Computed values

At the r²SCAN ΔSCF level, an O atom (neighbours Ga at 1.84 Å (which has 4 O), Ga at 1.90 Å (4 O), In at 2.13 Å (5 O); 3.38 Å from the defect) at an O vacancy holding one H (charge -1; as H on metal; the missing O was bonded to 3 In and 1 Ga; nearest metals Ga at 2.3 Å, In at 2.3 Å, In at 2.4 Å, In at 2.5 Å and Zn at 3.1 Å) in amorphous In-Ga-Zn-O (In:Ga:Zn = 1:2:1) (remark: not checked against measurements; a learned potential made the glass; it may ionize in a larger cell; metals trap two of the electrons, and in HSE06 such forms are almost never as stable as charge +1; includes a lasting rearrangement of the glass; without the cell's charged background, about 0.2 eV higher per unit of positive charge) shows an O 1s core-level binding energy shift relative to the O average in the defect-free film of -0.12 eV.

According to HSE06 ΔSCF on r²SCAN geometries, a lattice vacancy neighboring an oxygen substitutional in diamond (carbon) (charge +2, atom: O with 3 C at 1.55 to 1.56 Å, part of the defect) (remark: such values missed their lab check) has an O 1s core-level binding energy shift relative to interstitial O in charge state 0 of 4.07 eV.

At the PBEsol ΔSCF on HSE06 geometries level, an O atom (bonded to 1 H at 0.98 Å, 1 Al at 1.97 Å and 1 In at 2.06 Å; bonded to the added H; 2.0 Å into the amorphous In3GaZn2O8 from the interface) at an O vacancy with added H (charge +3; 2.2 Å into the amorphous In3GaZn2O8 from the interface) in a stack of a-Al2O3/a-In3GaZn2O8 stack (remark: atoms' shifts narrowly missed their lab check; one small model of the interface; includes a wider rearrangement of the stack; atoms move off their sites; the passivant doesn't stay bonded at the defect) shows a defect-induced shift in the O 1s binding energy of the same atom of 2.47 eV, a contribution of initial-state effects to the oxygen 1s XPS shift compared with the same atom without the defect of 2.17 eV and a final-state (screening) contribution to the O 1s binding energy shift relative to the same atom in the defect-free structure of 0.30 eV.

At the HSE06 ΔSCF on r²SCAN geometries level, a vacancy on the oxygen sublattice neighboring a substitutional nitrogen impurity at the oxygen site in baddeleyite-type hafnium(IV) oxide (charge +1, on the O site with 3 Hf at 2.04 to 2.14 Å and the O site with 4 Hf at 2.14 to 2.25 Å, atom: O with 4 Hf at 2.02 to 2.29 Å, 4.1 Å from the defect) (remark: such values missed their lab check) shows an O 1s XPS chemical shift vs. the equivalent site in the defect-free crystal of 0.60 eV and an O 1s core-level binding energy shift relative to the average over O sites in the perfect crystal of 0.86 eV.

According to LAK ΔSCF on r²SCAN geometries, an O atom (neighbours Ga at 1.90 Å (which has 5 O), Zn at 2.01 Å (5 O), In at 2.12 Å (6 O), Zn at 2.44 Å (4 O), In at 2.64 Å (6 O); 2.62 Å from the defect) at interstitial H (charge -1; as H on metal; nearest metals Zn at 1.6 Å, In at 2.1 Å, Zn at 2.8 Å, In at 3.0 Å and Ga at 3.3 Å) in a-InGaZnO4 (remark: not checked against measurements; a learned potential made the glass; usually not the lowest form at this charge; without the cell's charged background, about 0.2 eV higher per unit of positive charge) has an O 1s core-level binding energy shift relative to the O average in the defect-free film of -0.57 eV.

At the r²SCAN ΔSCF on r²SCAN+rVV10 geometries level, an O atom (in C2H4O2; bonded to C, and to Si of the surface) of reacted acetic acid (inserted into a surface Si-Si bond) on Si(100)-(2×1), with one F on each dimer atom (coverage 0.85 per nm²) (remark: not checked against measurements; other products may be lower) shows an O 1s binding energy minus that of O bonded to C in gaseous AcOH of -0.17 eV, an initial-state term of ΔE_B(O 1s) relative to O attached to C in AcOH gas of 2.46 eV and a screening term in ΔE_B(O 1s) relative to C-bound O in AcOH(g) of -2.63 eV.

According to r²SCAN ΔSCF, a substitutional selenium impurity at the oxygen site in monoclinic zirconium(IV) oxide (charge 0, on the O site with 3 Zr at 2.05 to 2.16 Å, atom: O with 4 Zr at 2.08 to 2.28 Å, 4.4 Å from the defect) (remark: such values missed their lab check) has an O 1s XPS chemical shift vs. the equivalent site in the defect-free crystal of 0.31 eV, an O 1s core-level binding energy shift relative to the average over O sites in the perfect crystal of 0.53 eV, an O 1s initial-state CLS vs. the equivalent site in defect-free bulk of 0.28 eV and a final-state contribution to the O 1s core-level shift relative to the same site in the perfect crystal of 0.03 eV.

At the r²SCAN ΔSCF on r²SCAN+rVV10 geometries level, an O atom (in ClMoO2; bonded to Mo, and to Ru of the surface; one of 2 alike) of the adsorbed product of the step MoO2Cl2 → MoO2Cl* + Cl* on clean Ru(0001) (0.99 nm⁻² coverage) (remark: not checked against measurements; the product may have lower forms) shows an O 1s CLS vs. Mo-bonded O in gas-phase MoO2Cl2 (WF of the adsorbate-free surface added) of -3.39 eV, an O 1s initial-state shift vs. Mo-bound O in MoO2Cl2(g), adsorbate-free surface work function added of -0.43 eV and a core-hole screening part of the O 1s CLS relative to O bonded to Mo in an isolated MoO2Cl2 molecule, with the pre-adsorption surface work function added to the binding energy of -2.96 eV.

According to HSE06 ΔSCF on r²SCAN geometries, a random atom in amorphous In-Ga-Zn-O (In:Ga:Zn = 5:1:6) (no defects) (remark: not checked against measurements; a learned potential made the glass) has an average O 1s BE shift for the 5 sites with 1 In and 3 Zn nearest neighbors (vs. the O mean in the defect-free film) of 0.14 eV, an average Zn 2p binding energy shift of 8 sites with respect to the Zn average in the defect-free film of -0.06 eV, a ΔBE(Zn 2p) relative to the Zn mean in the defect-free film (min of 8 sites) of -0.28 eV, a Zn 2p core-level binding energy shift relative to the Zn average in the defect-free film (maximum over 8 sites) of 0.38 eV, a Zn 2p XPS BE shift variability between sites (1 SD, n = 8) of 0.21 eV and an avg. ΔBE(Zn 2p) (5 sites bonded to 4 O, vs. mean Zn BE of the defect-free film) of -0.04 eV.

According to r²SCAN ΔSCF, an O atom (neighbours In at 2.17 Å (which has 6 O), In at 2.19 Å (5 O), In at 2.25 Å (5 O), In at 2.41 Å (6 O); 1.79 Å from the defect) at an O vacancy (charge +2; the missing O was bonded to 4 In; nearest metals In at 2.1 Å, In at 2.2 Å, In at 2.3 Å, In at 2.3 Å and In at 3.4 Å) in amorphous In-Zn oxide (In:Zn = 5:1) (remark: not checked against measurements; a learned potential made the glass; includes a lasting rearrangement of the glass; without the cell's charged background, about 0.2 eV higher per unit of positive charge) has an O 1s core-level binding energy shift relative to the O average in the defect-free film of 0.42 eV.

According to LAK ΔSCF on r²SCAN geometries, an O atom (neighbours Zn at 1.98 Å (which has 4 O), In at 2.12 Å (4 O), In at 2.12 Å (6 O), In at 2.35 Å (5 O); 3.92 Å from the defect) at interstitial H (charge -1; as H on metal; nearest metals In at 1.8 Å, In at 1.9 Å, Zn at 2.2 Å, Zn at 2.9 Å and Zn at 3.2 Å) in amorphous In-Ga-Zn-O (In:Ga:Zn = 1:1:2) (remark: not checked against measurements; a learned potential made the glass; usually not the lowest form at this charge; includes a lasting rearrangement of the glass; without the cell's charged background, about 0.2 eV higher per unit of positive charge) has an O 1s core-level binding energy shift relative to the O average in the defect-free film of -0.17 eV.

According to r²SCAN ΔSCF, an O atom (neighbours Ga at 1.86 Å (which has 4 O), Ga at 1.91 Å (4 O), Zn at 2.06 Å (4 O)) in amorphous In-Ga-Zn-O (In:Ga:Zn = 1:1:4) (quenched, defect-free, sample ID 3) (remark: not checked against measurements; a learned potential made the glass) has an O 1s core-level binding energy shift relative to the O average in the defect-free film of 0.23 eV.

According to r²SCAN ΔSCF on HSE06 geometries, an O atom (bonded to 3 Al at 1.75 to 1.83 Å; 2.4 Å from the defect's centre; 1.3 Å into the amorphous Al2O3 from the interface at the N face (000-1) of Al0.25Ga0.75N) at an O vacancy (charge 0; 2.9 Å into the amorphous Al2O3 from the interface at the N face (000-1) of Al0.25Ga0.75N) in a stack of Al2O3 on Al0.25Ga0.75N(0001) (remark: atoms' shifts narrowly missed their lab check; one small model of the interface; the glass has partly ordered) has a ΔBE(O 1s) vs. the interior mean of defect-free amorphous Al2O3 of 0.60 eV.

According to HSE06 ΔSCF, an O atom (bonded to 3 Si at 1.81 to 1.85 Å; 4.5 Å from the defect's centre; 0.5 Å into the amorphous SiO2 from the interface) at an O vacancy (charge +1; spin moment 1 μB; 0.6 Å into the amorphous SiO2 from the interface) in a stack of SiO2 on a 4H-SiC(11-20) substrate (remark: atoms' shifts narrowly missed their lab check; one small model of the interface; the mean of any spin-split line) has a ΔBE(O 1s) vs. the interior mean of defect-free amorphous SiO2 of 1.71 eV.

At the PBEsol ΔSCF on r²SCAN+rVV10 geometries level, an O atom (bonded to C, and to Al of the surface) of intact adsorbed MeCHO on a-Al2O3 with OH coverage of 7.2 nm⁻² (0.90 nm⁻² coverage) (remark: not checked against measurements; one small patch, and a learned potential made the glass; the surface is metastable, as it has a lower form; at best metastable, as a reacted form is lower; less sure, as electrons probably drifted into a level that the hole pulls down) shows a core-level O 1s binding-energy shift (relative to O bonded to C in gaseous MeCHO) of 0.18 eV.

According to HSE06 ΔSCF on r²SCAN geometries, a hydrogen interstitial neighboring a substitutional magnesium impurity at the silicon site in low quartz (silicon(IV) oxide) (charge -1, atom: O with 1 Si at 1.56 Å and 1 Mg at 1.84 Å, 1.8 Å from the defect) (remark: such values missed their lab check) has an O 1s binding energy shift with respect to the pristine bulk of -3.29 eV.

At the PBEsol ΔSCF on r²SCAN+rVV10 geometries level, an O atom (in O2; bonded to O, and to Si of the surface; one of 2 alike) of reacted O2 (inserted into a surface Si-Si bond) on H:Si0.5Ge0.5(100)-(2×1) with both atoms of every dimer singly H-terminated (0.82 nm⁻² coverage) (remark: not checked against measurements; one random arrangement of the alloy; other products may be lower; less sure, as electrons probably drifted into a level that the hole pulls down) shows an O 1s XPS peak shift in binding energy, referenced to O with 2 bonded H neighbours in H2O vapour of -3.59 eV.

At the r²SCAN ΔSCF on HSE06 geometries level, an O atom (bonded to 1 Si at 1.60 Å and 1 Al at 1.73 Å with an angle of 109°; 4.7 Å from the defect's centre; 0.5 Å into the amorphous Al2O3 from the interface) at an O vacancy (charge 0; 1.7 Å into the amorphous SiO2 from the interface) in a stack of a-Al2O3/a-SiO2 stack (remark: atoms' shifts narrowly missed their lab check; one small model of the interface) shows a defect-induced shift in the O 1s binding energy of the same atom of 0.03 eV.

At the r²SCAN ΔSCF level, an O atom (neighbours Zn at 1.99 Å (which has 4 O), In at 2.14 Å (5 O), In at 2.30 Å (5 O), In at 2.39 Å (4 O); 2.97 Å from the defect) at an O vacancy (charge 0; the missing O was bonded to 3 In and 1 Zn; nearest metals Zn at 1.5 Å, In at 2.0 Å, In at 2.4 Å, In at 2.7 Å and In at 3.4 Å) in amorphous In-Ga-Zn oxide (In:Ga:Zn = 3:1:2) (remark: not checked against measurements; a learned potential made the glass; includes a lasting rearrangement of the glass) shows an O 1s core-level binding energy shift relative to the O average in the defect-free film of -0.48 eV.

At the r²SCAN ΔSCF level, an O atom (of a hydroxyl; neighbours Ga at 1.98 Å (which has 4 O), Zn at 2.04 Å (4 O), Zn at 2.05 Å (4 O); H at 0.974 Å; 0.97 Å from the defect) at an O vacancy holding two H (charge +2; as one H on metal and a hydroxyl; the missing O was bonded to 3 Ga; nearest metals Ga at 1.6 Å, Ga at 2.0 Å, Ga at 2.3 Å, Zn at 3.1 Å and Ga at 3.2 Å) in amorphous gallium-zinc oxide (2:1 Ga:Zn) (remark: a learned potential made the glass; without the cell's charged background, about 0.2 eV higher per unit of positive charge) shows an O 1s core-level binding energy shift relative to the O average in the defect-free film of 2.00 eV.

At the LAK ΔSCF on r²SCAN geometries level, an O atom (neighbours Ga at 1.84 Å (which has 4 O), In at 2.10 Å (6 O), In at 2.17 Å (6 O); 2.51 Å from the defect) at an O vacancy (charge 0; the missing O was bonded to 1 In and 2 Ga; nearest metals Ga at 1.5 Å, In at 1.9 Å, Ga at 2.4 Å, Ga at 2.7 Å and Ga at 3.5 Å) in amorphous indium-gallium oxide (3:1 In:Ga) (remark: not checked against measurements; a learned potential made the glass) shows an O 1s core-level binding energy shift relative to the O average in the defect-free film of -0.60 eV.

At the LAK ΔSCF on r²SCAN geometries level, an O atom (neighbours Ga at 1.78 Å (which has 4 O), Ga at 1.81 Å (4 O); 3.04 Å from the defect) at an O vacancy holding one H (charge -1; as H on metal; the missing O was bonded to 3 Ga; nearest metals Ga at 1.1 Å, Ga at 1.6 Å, Ga at 2.5 Å, Ga at 3.1 Å and Ga at 3.4 Å) in amorphous Ga2O3 (remark: not checked against measurements; a learned potential made the glass; metals trap two of the electrons, and in HSE06 such forms are almost never as stable as charge +1; without the cell's charged background, about 0.2 eV higher per unit of positive charge) shows an O 1s core-level binding energy shift relative to the O average in the defect-free film of -0.88 eV.

According to LAK ΔSCF on r²SCAN geometries, an O atom (of a hydroxyl; neighbours Zn at 2.04 Å (which has 4 O), In at 2.17 Å (4 O), In at 2.35 Å (6 O); H at 1.004 Å; 1.0 Å from the defect) at an O vacancy holding two H (charge +2; as one H on metal and a hydroxyl; the missing O was bonded to 2 In and 2 Zn; nearest metals Zn at 2.0 Å, In at 2.1 Å, In at 2.6 Å, Zn at 3.0 Å and Zn at 3.0 Å) in amorphous indium-zinc oxide (1:2 In:Zn) (remark: a learned potential made the glass; without the cell's charged background, about 0.2 eV higher per unit of positive charge) has an O 1s core-level binding energy shift relative to the O average in the defect-free film of 1.74 eV.

At the r²SCAN ΔSCF on HSE06 geometries level, an O atom (bonded to 1 Si at 1.66 Å and 1 P at 1.66 Å with an angle of 148°; bonded to the added P; 0.1 Å into the Si from the Si/SiO2 interface at the channel's upper face) at a Si dangling bond (backed by two Si and one O) with P in place of the Si (charge 0; 0.5 Å into the Si from the Si/SiO2 interface at the channel's upper face) in a stack of HfO2/SiO2 gate stack on Si(001) (remark: atoms' shifts narrowly missed their lab check; one small model of the interface; includes this model's interface dipole) shows an O 1s binding energy shift with respect to the average peak position within the amorphous SiO2 on top of the channel without the defect of -0.87 eV.